Calculated properties

We ran HSE06 on a substitutional Sc impurity at the Ti site (Sc_Ti) (12-fold site) in rhombohedral TiW (space group #146) (substituted fraction x = 1/16) and found that its density of states within about 0.4 eV of the Fermi level is 0.607 states/eV per atom.
When a substitutional Zr impurity at the Ta site (Zr_Ta) in 1T-tantalum disulfide (space group #164) (with 11.1% zirconium) is calculated with LDA, the density of states within about 0.4 eV of the Fermi level is 0.451 states/eV per atom.
We ran r2SCAN+SOC on a substitutional In impurity at the Au site (In_Au) in tetragonal Y5Au2Sb (space group #140) (substituted fraction x = 1/8) and found that its density of states within about 0.4 eV of the Fermi level is 0.709 states/eV per atom.
We ran r2SCAN+D3(BJ) on a substitutional Bi impurity at the Nb site (Bi_Nb) in cubic Ti3NbN4 (space group #221) (substituted fraction x = 1/4) and found that its density of states within about 0.4 eV of the Fermi level is 0.399 states/eV per atom.
When Heusler YAg2In is calculated with r2SCAN, the density of states within about 0.4 eV of the Fermi level is 0.355 states/eV per atom.
When a substitutional Br impurity at the S site (Br_S) (site 4 of 7) in trigonal Hf3TaS7Se (space group #156) (substituted fraction x = 1/28) is calculated with rVV10 (remark: doubtful: the average over energy may be far from the value at the Fermi level itself, and can even change the other way), the density of states within about 0.4 eV of the Fermi level is 0.188 states/eV per atom.
We ran PBEsol on a neutral H interstitial in Ti6NbMoC4 (space group R3m) (24-atom cell) and found that its density of states within about 0.4 eV of the Fermi level is 0.718 states/eV per atom.
We ran r2SCAN on a neutral Fe vacancy (site 4 of 4) in Ta2NbFe8Ga (space group P3m1) (36-atom cell) (remark: doubtful: the cells may be in different spin or electronic states, so their differences needn't come from the stated change) and found that its density of states within about 0.4 eV of the Fermi level is 0.795 states/eV per atom, its spin polarisation near the Fermi level is 3.25 %, its net spin moment of the cell is 15.49 μB and its largest spin moment on one atom is 2.528 μB.